Simulation summary

MACE-MPA-0 (machine-learned potential) predicts that AlCdZr2Ni4In2 (Amm2) has a bulk modulus B of 105 GPa. GGA-PBE gives In₃P₂As (Imm2) a bulk modulus B of 57 GPa. DFT-LDA predicts that CdSn₂Cl₆ (P3̄1m) has a bulk modulus B of 50 GPa. PET-OMAD-S+D3(BJ) (machine-learned potential) gives Zn4Te3Se (P-43m) a bulk modulus B of 57 GPa. SevenNet-l3i5 (machine-learned potential) gives FeTeS (Pmn2₁) a bulk modulus B of 137 GPa. PET-OMAD-S (machine-learned potential) gives TiNbC (P3m1) (remark: doubtful: the cell is unstable against strain in DFT) a bulk modulus B of 163 GPa. PET-OMAD-S+D3(BJ) (machine-learned potential) predicts that ordered Sc₀.₅In₀.₅N (P4/mmm) has a bulk modulus B of 199 GPa. MACE-MPA-0 (machine-learned potential) predicts that ordered In₀.₅Ga₀.₅As₀.₇₅Sb₀.₂₅ (R3m) has a bulk modulus B of 51 GPa. PET-OMat-S+D3(BJ) (machine-learned potential) gives Ti₃Pt₃Ge₂Si (I4̄m2) a bulk modulus B of 165 GPa. PET-OMat-S+D3(BJ) (machine-learned potential) predicts that ordered CdTe₀.₁₂₅Se₀.₇₅S₀.₁₂₅ (F4̄3m) has a bulk modulus B of 49 GPa. GGA-PBEsol predicts that Mg8S6TeSe (Pm) has a bulk modulus B of 52 GPa. GFN1-xTB (tight binding) predicts that In₂Ga₄P₃As₃ (Cm) has a bulk modulus B of 67 GPa.